Simulation summary

optB88-vdW//r2SCAN+rVV10 predicts that the reaction [C4H9S]* + MoCl5 → Cl* + [C4H9S]MoCl4 at a full inhibitor layer of butanethiol (bound by BuSH → C4H9S* + ½ H2; 6.1 per nm²) on bare Co(0001) (1.47 nm² cell) (remark: not checked against measurements) has an adsorbed-product state energy with respect to the isolated reactants of -0.40 eV.
rev-vdW-DF2//r2SCAN+rVV10 gives the reaction O-H* + HfCp(NMe2)3 → O-Hf(C5H5)(NMe2)2* + HNMe2 (HfCp(NMe2)3 = (cyclopentadienyl)tris(dimethylamido)hafnium) at a full inhibitor layer of octylphosphonic acid (bound by OctPO3H2 + OH* → PC8H17O3* + H* + H2O; 5.0 per nm²), less one molecule per cell, on amorphous HfO$_{2}$ film surface with an areal OH density of 6.7/nm² (slab cell with a surface area of 1.19 nm²) (remark: not checked against measurements; from a constrained structure, not a true saddle; one patch of a glass that a learned potential made; the reference layer relaxed to a lower form) an E$_{TS}$ − E(separated reactants) of 7.26 eV, an activation barrier from the adsorbed state of 7.98 eV and a transition-state energy difference between the inhibited and uninhibited surfaces (inhibited − uninhibited, each at its best site) of 8.66 eV.
transition-state theory on rev-vdW-DF2//r2SCAN+rVV10 predicts that MoCl5 adsorbed on a full inhibitor layer of 1-octanethiol (bound by OctSH → C8H17S* + ½ H2; 6.1 per nm²) on clean W(110) surface (1.48 nm² supercell, gas pressure 10 Pa) (remark: not checked against measurements; the adsorbed precursor is ionized, so this holds only at about one per cell; with estimated vibrations) has a log10(equilibrium coverage) of the molecularly adsorbed species at 400 °C, as a fraction of sites and with reactions neglected of -8.0.
r2SCAN+rVV10 predicts that the reaction O-[C10H23Si]* + MoO2Cl2 → O-MoOCl2(O[C10H23Si])* at a full inhibitor layer of (dimethylamino)dimethyl(octyl)silane (bound by SiMe2(nOct)(NMe2) + H* → SiC10H23* + C2H7N; 2.8 per nm²), less one molecule per cell, on amorphous SiO2 with 4.1 OH per nm² (1.45 nm² cell) (remark: one patch of a glass that a learned potential made; the reference layer relaxed to a lower form; the slab has a lower form) has a QTAIM charge of the reacting Si atom at the transition state of 2.96 e and a QTAIM charge of the reacting Mo atom at the transition state of 2.53 e.
r2SCAN+rVV10 predicts that the reaction Co(CO)3(NO) → O* + C3CoNO3* on bare TiN(100) (1.16 nm² cell) (remark: its electronic state is in doubt; other bonds change too) has a d$_{TS}$(N–O) of the bond cleaved in the reaction of 1.90 Å, a lower bound on the imaginary frequency of the transition state of 498 cm⁻¹ and a zero-point energy correction to the transition-state energy relative to the separated reactants of -0.08 eV.
rev-vdW-DF2//r2SCAN+rVV10 gives the reaction [C6H5N]H* + Cu(hfac)2 → [C6H5N]Cu(hfac)* + Hhfac (Cu(hfac)2 = bis(hexafluoroacetylacetonato)copper) at a full inhibitor layer of aniline (bound by aniline → C6H6N* + ½ H2; 5.4 per nm²) on clean Cu(111) surface (slab cell with a surface area of 1.48 nm²) (remark: not checked against measurements; a lower path may exist; crowded by its periodic images; from a constrained structure, not a true saddle) an activation barrier from the adsorbed state of 6.20 eV.
transition-state theory on r2SCAN+rVV10 gives the reaction N-H* + Hf(NEtMe)4 → N-Hf(NEtMe)3* + HNEtMe (Hf(NEtMe)4 = tetrakis(ethylmethylamido)hafnium) on Si(100)-(2×1) surface with one NH$_{2}$ and one H per dimer and all NH$_{2}$ groups aligned on one side of the row (1.18 nm² supercell, gas pressure 10 Pa) (remark: this method missed its lab check on sticking probabilities; crowded by its periodic images) an activation energy of the reaction from the adsorbed state, from the local Arrhenius slope at 250 °C of 0.23 eV, a log10 of the first-order pre-exponential factor for reaction of the adsorbed species in s⁻¹ at 250 °C of 12.2, a log10(k/s⁻¹) from the adsorbed state at 250 °C of 10.0, a log10(k$_{rev}$/s⁻¹) at 250 °C of 8.6 and a log10 of the reaction probability at 250 °C of -2.8.
HSE06-D3(BJ)//r2SCAN+rVV10 gives HfCl4 adsorbed on a full inhibitor layer of aniline (bound by aniline → aniline*; 0.9 per nm²) on amorphous Al2O3 with 7.2 F per nm² (1.11 nm² cell) (remark: not checked against measurements; one patch of a glass that a learned potential made; the slab has a lower form) an adsorption energy of the intact molecule, negative when bound of -1.47 eV.
rev-vdW-DF2//r2SCAN+rVV10 gives the reaction Hf(NMe2)4 → C8H23HfN4* + H* (by C-H scission; Hf(NMe2)4 = tetrakis(dimethylamido)hafnium) at a full inhibitor layer of pentanenitrile (bound by BuCN → C5H8N* + ½ H2; 2.5 per nm²) on clean Ru(0001) surface (slab cell with a surface area of 1.57 nm²) (remark: not checked against measurements) an E$_{TS}$ − E(separated reactants) of -0.07 eV, an activation barrier from the adsorbed state of 0.61 eV, a transition-state energy difference between the inhibited and uninhibited surfaces (inhibited − uninhibited, each at its best site) of 2.76 eV and an adsorbed-product state energy with respect to the isolated reactants of -0.48 eV.
transition-state theory on rev-vdW-DF2//r2SCAN+rVV10 gives H2 adsorbed on amorphous WO3 with 4.1 OH per nm² (a model of tungsten's native oxide), carrying the product of O-H* + Mo(NtBu)2(NMe2)2 → O-Mo(NtBu)2(NMe2)* + HNMe2 (1.46 nm² cell, gas at 10 Pa) (remark: not checked against measurements; one patch of a glass that a learned potential made; the precursor's own reaction is doubtful) a log10(equilibrium coverage) of the molecularly adsorbed species at 250 °C, as a fraction of sites and with reactions neglected of -7.9.
optB88-vdW//r2SCAN+rVV10 gives MoF6 adsorbed on a full inhibitor layer of bis(dimethylamino)dimethylsilane (bound by SiMe2(NMe2)2 → SiC6H17N2* + ½ H2; 2.0 per nm²), less one molecule per cell, on clean Mo(110) surface (slab cell with a surface area of 1.54 nm²) (remark: not checked against measurements) an adsorption energy of the intact molecule, negative when bound of -4.53 eV.
rev-vdW-DF2//r2SCAN+rVV10 predicts that a full inhibitor layer of trimethoxy(propyl)silane (bound by Si(nPr)(OMe)3 → SiC6H15O3* + ½ H2) on uncovered cubic TaN(100) in a distorted form (grafting density 1.3 molecules/nm², 1.54 nm² simulation cell) (remark: r2SCAN+rVV10 missed its lab check on layers' densities and losses; its electronic state is in doubt) has a mean energy of reaction per molecule of -2.48 eV.
transition-state theory on optB88-vdW//r2SCAN+rVV10 gives the reaction [C8H17O3P]H* + HfCl4 → [C8H17O3P]HfCl3* + HCl at a full inhibitor layer of octylphosphonic acid (bound by OctPO3H2 + NH2* → PC8H18O3* + NH3; 4.3 per nm²), less one molecule per cell, on amorphous Si3N4 with 4.3 NH2 and 4.3 NH per nm² (1.16 nm² cell, gas at 10 Pa) (remark: not checked against measurements; from a constrained structure, not a true saddle; its edge-sharing tetrahedra may be unusually reactive; one patch of a glass that a learned potential made; the reference layer relaxed to a lower form; the slab has a lower form; the top may be a constrained point on the way into the layer; with estimated vibrations) an activation energy of the reaction from the adsorbed state, from the local Arrhenius slope at 250 °C of 0.27 eV, a log10(k/s⁻¹) from the adsorbed state at 250 °C of 9.5 and a log10 of the reaction probability at 250 °C of -3.3.
r2SCAN+rVV10 gives HfCl4 adsorbed on a full inhibitor layer of pyridine (bound by pyridine → C5H4N* + H*; 2.0 per nm²), less one molecule per cell, on amorphous MoO$_{3}$ surface bearing 4.1 OH groups per square nanometer, a model of the native oxide on Mo metal (slab cell with a surface area of 1.46 nm²) (remark: not checked against measurements; a better pose may have been missed; one patch of a glass that a learned potential made) an adsorption energy of the intact molecule, negative when bound of -1.78 eV.